AgCuScNaCl<sub>6</sub> (R3, #146)
functional: AM05
remark: doubtful: the cell and its end members may not have kept one structure
alloy formation enthalpy from the R3 parent compounds NaScAg<sub>2</sub>Cl<sub>6</sub> and NaScCu<sub>2</sub>Cl<sub>6</sub>: 4.495 meV/atom